[r2SCAN+rVV10] Si(110), with one H on each top Si atom, after replacing 4.8 H per nm² by Cl, 1.25 nm² cell: number of back bonds broken in the simulation cell = 0.0
[r2SCAN+rVV10] initially adsorbate-free monoclinic HfO₂(-111) after uptake of 10.7 HCl per nm², A = 1.31 nm² per surface cell (remark: a rebuilt layer, which a real surface needn't reach): number of back bonds broken in the simulation cell = 11
[r2SCAN+rVV10] initially bare Al(110), after adsorbing 6.7 H per nm², 0.90 nm² cell (remark: a rebuilt layer, which a real surface needn't reach): number of back bonds broken in the simulation cell = 6